Simulation summary

## wurtzite AlN (P63mc), Co on Al's site, charge -2, spin 1, about C1 symmetry, nucleus: Al with 4 N at 1.88 to 1.89 Å, 5.02 Å from the atom with the most spin
PBEsol on HSE06 geometries results
remark: the isotropic part lacks core polarization
isotropic ²⁷Al hyperfine coupling a: 3.91 MHz
axial ²⁷Al hyperfine coupling b (A∥ = a + 2b): 0.41 MHz

## CuCl2(001), reaction Cu* + 2 Cl* + CH3COOH(g) → Cu vacancy + CuCl(CH3COO)(g) + HCl(g) at a top Cu atom (originally bonded to 4 Cl), periodic surface cell, 1.67 nm² in area
r²SCAN+rVV10 results
remark: this method missed its lab check on which materials etch; a lower magnetic state may exist
overall reaction energy per atom removed: 3.51 eV

## hafnon (HfSiO4), defect pair of a La substitutional on Hf and a vacant O site, charge 0, spin 1/2, about Cs symmetry, nucleus: Si with 3 O at 1.61 to 1.62 Å, with the most spin
PBEsol on HSE06 geometries results
remark: this charge is never the stable one
net spin on the atom (in its Voronoi cell): 0.515 electrons

## α-cristobalite SiO2(101) surface with 4.9 single silanol groups per nm², band of the rock of CH3 bonded to Si (mixed with the antisymmetric Si-C stretch of CH3 bonded to Si; motion of the slab's own bonds; the 3rd highest in wavenumber of 3 such; 2 modes per cell) at the reacting site before the step O-SiMe3* + SiH2(NEt2)2 → O-SiH2(NEt2)* + SiMe3(NEt2) (earlier: SiMe3(NMe2) binds at O-H and loses NMe2 as HNMe2), computational cell 1.6 nm² in area
r²SCAN+rVV10 results
remark: such values missed their lab check in r2SCAN+rVV10; less sure, as it couples to atoms that were held
harmonic wavenumber (intensity-weighted mean): 665 cm-1
harmonic wavenumber with D in place of H: 501 cm-1

## W substituting for Sc at the Σ3 (112)[1-10] symmetric tilt grain boundary in L12 Al3Sc, 1.22 solute atoms per nm²
r²SCAN + Landauer transport results
remark: this method missed its lab check on pure metals' clean boundaries; may not be converged
specific resistance added to the clean boundary's: 0.25 fΩ m²
specific resistance: 2.03 fΩ m²
mean electron reflection probability: 53.2 %
Landauer conductance per area: 0.2626 ×10¹⁵ S/m²

## Ru (P63/mmc), ordered alloy with Zn on 1 of 16 Ru sites, neutral Ru15Zn cell of symmetry P-6m2, in tension along [0001], other stresses relaxed
r²SCAN results
remark: run without spin, though a magnetic state lies lower at the highest stress
transverse strain (perpendicular to the load and to [2-1-10], at 1% tensile strain): -0.3 %
transverse strain (perpendicular to the load and to [2-1-10], at 2.5% tensile strain): -0.6 %
transverse strain (perpendicular to the load and to [2-1-10], at 5% tensile strain): -1.1 %
transverse strain (perpendicular to the load and to [2-1-10], at 7.5% tensile strain): -1.5 %
transverse strain (perpendicular to the load and to [2-1-10], at 10% tensile strain): -2.0 %
transverse strain (perpendicular to the load and to [2-1-10], at 12.5% tensile strain): -2.4 %

## α-Al2O3 (R-3c), defect pair of a F substitutional on O and a N substitutional on O, charge -1, spin 1/2, about C1 symmetry, nucleus: F with 3 Al at 1.75 to 2.10 Å, part of the defect, 2.41 Å from the atom with the most spin
DD-PBE0 on HSE06 geometries results
remark: this charge is never the stable one
isotropic ¹⁹F hyperfine coupling a: 1898 MHz
axial ¹⁹F hyperfine coupling b (A∥ = a + 2b): 101 MHz
net spin on the atom (in its Voronoi cell): 0.153 electrons

## RuAl(110) (clean surface), C atom (bonded to H and 2 C, and to Ru of the surface; one of 4 alike) of intact adsorbed benzotriazole, areal coverage of 1.00 per square nanometer
RPBE ΔSCF on r²SCAN+rVV10 geometries results
remark: not checked against measurements
core-level C 1s binding-energy shift (relative to C bonded to H and 2 C in gaseous benzotriazole, a mean over 4 such atoms, after adding the adsorbate-free surface's work function): -1.49 eV

## bixbyite In2O3, Re substitutional on In, In site type: 6 × O at mean 2.19 Å, spin polarization 1 μB at q = +3 and 2 μB at q = +2
DD-r²SCAN results
remark: such barriers missed their lab check, and real ones can be far lower
Marcus capture barrier (electron capture at charge +3): 0.08 eV

## monoclinic ZrO2 (P21/c), C on O's site next to Sr on Zr's site, charge +1, spin 1/2, on the O site with 3 Zr at a mean 2.09 Å, about C1 symmetry, nucleus: Zr with 6 O at 2.00 to 2.30 Å and 1 C at 2.43 Å, 2.43 Å from the atom with the most spin
DD-PBE0 on HSE06 geometries results
remark: this charge is never the stable one; the isotropic part is numerically unsure by about 3 MHz; the isotropic part lacks core polarization
isotropic ⁹¹Zr hyperfine coupling a: -24.5 MHz

## splitting of surface-bound SiBrCl2 into surface-bound SiBrCl and one chlorine adatom on the molybdenum/silicon-terminated (110) face of tetragonal MoSi2
r²SCAN+rVV10//rev-vdW-DF2 results
remark: the same calculation in rev-vdW-DF2 missed its lab check
activation barrier from the adsorbed reactant: 0.16 eV

## an O vacancy near the interface of amorphous La2O3 on amorphous SiO2, 0.3 Å into the amorphous SiO2 from interface 1, total charge 0, reaction: the O vacancy + H2 → 2 H on its cations
r²SCAN+rVV10 results
remark: one path at one site in one model; the H2 is bound to the site; not checked against measurements
reverse barrier: 0.90 eV

## 2H-MoTe2, Fe at an interstitial site
HSE results
remark: a lower state may be missing; less sure for a partly filled d or f shell; this method missed its lab check
transition level above valence band (+1/0): 0.44 eV
transition level below conduction band (+1/0): 0.77 eV

## amorphous 1:4:1 indium-gallium-zinc oxide, O atom (bonded to 2 In and 1 Ga at 1.85 to 2.14 Å), non-defective cell, melt-quench realization 5
LAK on r²SCAN geometries results
remark: such values missed their lab check; a learned potential made the glass; the sign means little, as η is near 1
quadrupole coupling C_Q of ¹⁷O: -4.82 MHz

## (0001)-oriented β-Si3N4 covered by NH2 and NH species at respective areal densities of 6.0 and 6.0 per nm², etch step (*N)2(*NH)SiCl + HCl(g) + H2O(g) → (*N)(*NH)SiCl2 + *NH + H2O(g) (HCl breaking the Si-N back bond (to *N), with H2O as the proton's relay), simulation box with 1.50 nm² in-plane area
RPBE//r²SCAN+rVV10 results
remark: not checked against measurements; a better way to the gas may need less
desorption energy of the gaseous product: 0.21 eV

## ClF3 on GaN(0001) terminated by a 3:1 mix of NH2 and NH3 on the top Ga atoms, adsorbed as the whole molecule, 0.95 per square nanometre
r²SCAN+rVV10 results
remark: not checked against measurements; the slab has an unscreened polarization field; at best metastable, as a reacted form is lower in r2SCAN+rVV10
adsorption energy (negative if bound): -0.99 eV